Simulation summary

formula & space group & case & functional & remark & result & observed \\
\hline
GaAlO3 & R3m & - & r²SCAN & - & volumetric mass density 5.049 g/cm³; average nearest-neighbour interatomic distance 1.884 angstrom; a 3.066 angstrom; lattice constant c 17.54 angstrom; mean Ga-site bond distance (CN = 6) 2.031 angstrom & - \\
LiSi$_2$ & I4/mcm & - & GGA-PBEsol & - & average volume per atom 13.6 Å3/atom & - \\
hcp sodium & - & - & RPBE+D3 & - & computed bandgap energy 0.00 eV & Na (bcc, Im-3m): band gap 0 eV (a metal, no gap) \\
ZnAgZrC$_2$ & I$\bar{4}$m2 & - & GGA-PBEsol & - & average volume per atom 18.6 Å3/atom & - \\
Hf$_2$FeNaO$_6$ & Amm2 & - & GGA-PBEsol & not the ground state & average volume per atom 13.4 Å3/atom & - \\
L11 PtCu & - & cell parameters taken from NiPt & GGA-PBE & doubtful & DOS within ~0.2 eV of E$_F$ 0.420 states/eV per atom & - \\
CuNi$_2$Co$_2$ & R$\bar{3}$m & (0001) plane strained biaxially by +3% & GGA-PBEsol & - & out-of-plane strain normal to (0001) -1.701 % & - \\
PbSrTl$_2$I$_6$ & C2/m & (001) plane strained biaxially by -1.5% & PET-MAD-S 1.6 (machine-learned potential) & - & energy relative to the unstrained structure 1.781 meV per atom; average of the two in-plane principal stresses (tension taken as positive) -0.445 GPa & - \\
FeCoNi & Amm2 & - & GGA-PBEsol & - & formation energy from the elements 0.03 eV/atom & - \\
CuAlSe2 & Amm2 & - & PET-MAD-S 1.6 (machine-learned potential) & doubtful: it includes the strain energy of another functional's geometry & formation energy from the elements -0.41 eV/atom & - \\
GaCu$_2$ScO$_4$ & P$\bar{3}$m1 & - & PBEsol+U & - & electron band mass 0.43 m₀ & - \\
AlAgCd$_2$ & F$\bar{4}$3m & - & GGA-PBE & - & volumetric mass density 7.386 g/cm³; average nearest-neighbour interatomic distance 2.972 angstrom; a 6.865 angstrom; mean Cd-site bond distance (CN = 8) 2.972 angstrom & - \\
Al$_5$Zn$_2$ & C2/m & (001) plane strained biaxially by -1.5% & GGA-PBE & - & DOS within ~0.2 eV of E$_F$ 0.382 states/eV per atom; average of the two in-plane principal stresses (tension taken as positive) -1.540 GPa & - \\
PdNi & P-6m2 & -1.5% biaxial strain in the (10-10) plane & AM05 & - & DOS within ~0.2 eV of E$_F$ 1.883 states/eV per atom; average Fermi velocity 2.054 10⁵ m/s; near-E$_F$ spin polarization -81.59 %; largest atomic spin magnetic moment 0.808 Bohr magnetons; energy relative to the unstrained structure 5.329 meV per atom; average of the two in-plane principal stresses (tension taken as positive) -4.624 GPa & - \\
Mo$_4$SSe$_7$ & P3m1 & - & HSE06@PBE & - & computed smallest direct gap 1.350 eV & - \\
RbInZr2O6 & I-42m & at 4 GPa & MACE-MPA-0+D3(BJ) (machine-learned potential) & - & lowest q = 0 optical phonon frequency ν$_{opt}$ (minus sign if imaginary) -140.3 1/cm & - \\